Calculated properties

Calculations on Mn2Lu2O7 (space group Fd-3m) with HSE yield a calculated band gap of 2.79 eV.

With r²SCAN, we obtain for the (001) surface of Cs12Hg11SnSb12Se36 (space group Cm) a surface energy per unit area of 0.21 J m-2.

Calculations on CdGdRbSe3(041) (space group Cmcm) with r2SCAN+rVV10 yield a surface energy per unit area of 0.49 J m-2.

With r2SCAN+rVV10, we obtain for Cu2Rh (space group P-3m1) a ΔHf of 0.04 eV/atom.